Simulation summary

substitutional fluorine impurity (F_O) in an amorphous oxide of Ga and Zn in the atomic ratio 5:1, averaged across sites by DD-PBE0 (remark: a learned potential made the glass; not checked against measurements) => Fermi level, counted upwards from the conduction band minimum, at which the ion takes two electrons and parts into a neutral O vacancy and a distant ion (charge +1) -0.60 eV
Cl_O defect in melt-quenched amorphous InGaZnO<sub>4</sub> (quench rate: 3 K/ps), O site, defect-free cell: d(O–Zn) = 2.02, 2.10 Å, d(O–In) = 2.07, 2.12 Å by HSE06 (relaxed in HSE06) (remark: a learned potential made the glass; not checked against measurements; one site in one model; includes a lasting rearrangement of the glass) => Fermi level, counted upwards from the conduction band minimum, at which the ion takes two electrons and parts into a neutral O vacancy and a distant ion (charge +1) 0.33 eV
substitutional fluorine impurity (F_O) in an amorphous oxide of In and Ga in the atomic ratio 3:1, fourfold O site in the pristine host, with Ga at 1.85 Å and In at 2.17, 2.31 and 2.32 Å by DD-PBE0 (remark: a learned potential made the glass; not checked against measurements; one site in one model) => Fermi level, counted upwards from the conduction band minimum, at which the ion takes two electrons and parts into a neutral O vacancy and a distant ion (charge +1) 0.60 eV